DFT results

hybrid DFT (HSE06) run on HfO2 (space group Pca21), Sr on Hf's site next to Ta on Hf's site, charge -2, spin 1/2, about C1 symmetry, nucleus: Ta with 7 O at 1.90 to 2.30 Å, part of the defect and with the most spin (remark: transition-metal guests' couplings missed their lab check; the electron may be partly the host's own; the orbital term is left out, and may be large; the isotropic part lacks core polarization; in a test radical the isotropic part was over 25% off the all-electron value) finished: axial ¹⁸¹Ta hyperfine coupling b (A∥ = a + 2b) = -74.4 MHz